Q: What does DD-r2SCANH give for Hf3 O8 Sr2 (C2/m)?
A: The computed band gap is 7.35 eV.

Q: What does DD-RSH-CAM give for Cu1 Ga1 Se4 Sn1 (I$\bar{4}$) (with the lattice vectors of CuAlSnSe$_4$)?
A: The computed band gap is 1.66 eV.
In experiments on unstrained Cu1 Ga1 Se4 Sn1 (tetragonal), the band gap is 1.42 eV.

Q: What does DFT-r2SCAN give for Al3 As1 P2 (I$\bar{4}$m2) (ε$_{biax}$ = +3% in the (001) plane, all other strains zero)?
A: The computed band gap is 1.79 eV.

Q: What does DFT-r2SCAN give for As1 Br5 Cl1 Cs2 Na1 (I4mm)?
A: The computed band gap is 2.81 eV.

Task: estimate the DFT-HSE06 result for SrPb2O2F2 (C2/m).
Answer: computed band gap 3.39 eV

Task: estimate the DFT (LDA) result for ScHf3O2S2 (P3m1) (on the lattice of ScHf3C2S2).
Answer: computed band gap 0.00 eV

Q: What does DFT-HSE06 give for Br1 Cl3 Li4 (Pm$\bar{3}$m)?
A: The computed band gap is 7.29 eV.

Task: estimate the GW (G0W0 from r2SCAN) result for Be1 Hg2 Te4 Zn1 (R3m).
Answer: computed band gap 0.85 eV

Task: estimate the HISS result for LaCuIn2Si (Imm2).
Answer: computed band gap 0.00 eV

Q: What does evGW@r2SCAN give for Al1 Ga2 In1 Sb4 (P$\bar{4}$2m) (ε$_{biax}$ = +1% in the (001) plane)?
A: The computed band gap is 0.76 eV.

Task: estimate the DFT-HSE06 result for Ge5Si3 (Pm) (+2.4% biaxial strain in the (001) plane) (remark: doubtful).
Answer: computed band gap 0.52 eV

Q: What does PBEsol+DMFT give for SrFeGe (P4/nmm) (remark: not the ground state)?
A: The computed band gap is 0.00 eV.